Computed values

Crystal  System  Functional  Remark  Common logarithm of the forward reaction rate coefficient (per second, from the adsorbed state) at 250 °C
W (110), bare  reaction Ru(tmm)(CO)3 → C7H5O3Ru* + H* (by C-H scission; Ru(tmm)(CO)3 = tricarbonyl(trimethylenemethane)ruthenium) at a full inhibitor layer of acetic acid (bound by AcOH → C2H3O2* + ½ H2; 7.4 per nm²), 1.48 nm² surface unit cell, gas-phase pressure of 10 Pa  transition-state theory on rev-vdW-DF2//r2SCAN+rVV10  not checked against measurements; from a constrained structure, not a true saddle; the inhibitors move aside, over an unknown barrier; with estimated vibrations  -38.2
Ru (0001), bare  reaction Ru(chd)(CO)3 → C9H7O3Ru* + H* (by C-H scission; Ru(chd)(CO)3 = tricarbonyl(1,3-cyclohexadiene)ruthenium) at a full inhibitor layer of (dimethylamino)trimethylsilane (bound by SiMe3(NMe2) → SiC5H14N* + ½ H2; 1.9 per nm²), 1.57 nm² surface unit cell, gas-phase pressure of 10 Pa  transition-state theory on optB88-vdW//r2SCAN+rVV10  not checked against measurements; from a constrained structure, not a true saddle; the inhibitors move aside, over an unknown barrier; the top may be a constrained point on the way into the layer; with estimated vibrations  1.7
non-crystalline Al2O3 with 7.2 surface OH groups per square nanometer  reaction Mo(CO)6 → Mo(CO)5* + CO at a full inhibitor layer of hexanethiol (bound by HexSH + OH* → C6H13S* + H2O; 4.5 per nm²), 1.11 nm² surface unit cell, gas-phase pressure of 10 Pa  transition-state theory on ωB97M-V//r2SCAN+rVV10  not checked against measurements; from a constrained structure, not a true saddle; one patch of a glass that a learned potential made; the slab has a lower form; with estimated vibrations  -36.9
Co (0001), bare  reaction Ru(EtCp)2 → Ru(EtCp)* + EtCp* (Ru(EtCp)2 = bis(ethylcyclopentadienyl)ruthenium) at a full inhibitor layer of butanal (bound by butanal → C4H7O* + ½ H2; 6.1 per nm²), 1.47 nm² surface unit cell, gas-phase pressure of 10 Pa  transition-state theory on optB88-vdW//r2SCAN+rVV10  not checked against measurements; a structure isn't fully relaxed; a surface atom is drawn up, over an unknown barrier; from a constrained structure, not a true saddle; the top may be a constrained point on the way into the layer; with estimated vibrations  -31.4